First-principles data

Compound, Symmetry, System, Method, Remark, Result
2H-WS2, P63/mmc, K on W's site, G0W0 from r2SCAN + r2SCAN+rVV10 relaxation energies, not converged with the cell's size; not checked against measurements, transition level above valence band (0/-1) 0.38 eV
the gas-phase reaction Al(CH2CHCH2)I2 → AlI + CH2CHCH2I, -, -, rev-vdW-DF2//PBE0-D3(BJ), not checked against measurements, reaction enthalpy at 298 K 224.0 kJ/mol
hexagonal GaN, -, "substitutional Mn impurity at the Ga site, defect charge -1, spin moment 5 μB, concentration 1·10²⁰ cm⁻³, neglecting scattering by free electrons and holes", PBEsol (partly with r2SCAN force constants) + T-matrix and Boltzmann transport, the same calculation in r2SCAN missed its lab check on dopants that give free carriers; the defect's scattering is probably a little low; leaves out scattering by the defect's spin or reorientation, lattice thermal conductivity at 300 K (perpendicular to c) 157 W/(m K); lattice thermal conductivity at 300 K (along c) 157 W/(m K)
GeH2 on the bare copper (111) surface, -, "adsorbed without dissociation, 1.14/nm²", vdW-DF2, "at best metastable, as a reacted form is lower in r2SCAN+rVV10", shortest bond from adsorbate Ge to surface Cu 2.54 Å
decomposition of surface-bound CH3CH(CH)NC(CH3)NCH(CH3)CH3 to surface-bound CH3CH(CH)NC(CH3)NCH(CH2)CH3 and hydrogen adatom on Co(0001), -, -, harmonic transition-state theory on r2SCAN+rVV10//rev-vdW-DF2, the same calculation in rev-vdW-DF2 missed its lab check on barriers; its magnetic state may differ from rev-vdW-DF2's, "log10 of the forward rate constant in s⁻¹ (200 °C) 4.6; log10 of the forward rate constant in s⁻¹ (300 °C) 6.0; log10 of the forward rate constant in s⁻¹ (400 °C) 7.0; log10 of the backward rate constant in s⁻¹ (300 °C, per site at unit coverages) 4.7"
HBr/Mo(321), -, -, r2SCAN+rVV10//rev-vdW-DF2, the same calculation in rev-vdW-DF2 missed its lab check on binding energies, harmonic free energy of adsorption at 10 Pa (200 °C) 0.37 eV; harmonic free energy of adsorption at 10 Pa (300 °C) 0.58 eV; harmonic free energy of adsorption at 10 Pa (400 °C) 0.79 eV
"AlMe2Cl adsorbed on W(110), with half a layer of O in threefold hollows (2×1)", -, "adsorbed without dissociation, 0.88/nm²", r2SCAN+rVV10, "not checked against measurements; counts from the monomer, though the vapour can be largely dimers; at best metastable, as a reacted form is lower in r2SCAN+rVV10", adsorption energy (negative if bound) -1.91 eV
amorphous In-Ga-Zn oxide (In:Ga:Zn = 1:1:2), -, "O atom (bonded to 2 Ga and 1 Zn at 1.79 to 2.11 Å), defect-free, quenched sample 6", r2SCAN with semicore states, such values missed their lab check; a learned potential made the glass, quadrupole coupling C_Q of ¹⁷O -6.24 MHz